Simulation summary

Calculations on grain boundary diffusion of C along the Σ7 (321)[1̄11] symmetric tilt boundary in fcc Ir with GGA-PBEsol (remark: the same calculation in r2SCAN missed its lab check) yield a segregation energy relative to the most stable site in bulk Ir (negative = favourable) of -1.38 eV.
Calculations on S diffusion along the coincidence interface of Ir(111) with N-terminated wurtzite AlN(000-1) (matched at 4:3 surface cells, rotated by 30°, AlN strained by 1% and 1%) with r²SCAN (remark: this method missed its lab check; an idealized interface) yield a segregation energy relative to the most stable site in bulk Ir (negative = favourable) of -2.43 eV.
With r²SCAN, we obtain for Ta hopping along the Ir/TiN coincidence interface (Ir(111) ∥ TiN(111), Ti-terminated) (matched at 16:13 surface cells, rotated by 13.9°, TiN strained by 0.8% and 0.8%) (remark: this method missed its lab check; an idealized interface; metastable, as the host can rebuild around the defect) a segregation energy relative to the most stable site in bulk Ir (negative = favourable) of 0.21 eV.